HSE06 gives a Ge vacancy near the SiO2/strained Si0.75Ge0.25(110) interface (in-plane lattice parameter of Si) (8.7 Å into the Si0.75Ge0.25 from interface 1, at a site bonded to 2 Ge + 2 Si) (remark: one site in one model; one charge is only metastable; this method missed its lab check) an ET,vert(+2→+1) − EV(Si0.75Ge0.25) of -0.16 eV, a Franck-Condon shift in the final state of the +2 → +1 charge transition of 0.16 eV, an ET,vert(+1→+2) − EV(Si0.75Ge0.25) of -0.49 eV, a Franck-Condon shift in the final state of the +1 → +2 charge transition of 0.17 eV and a configuration coordinate displacement ΔQ for the +2/+1 transition of 5.1 amu^½ Å.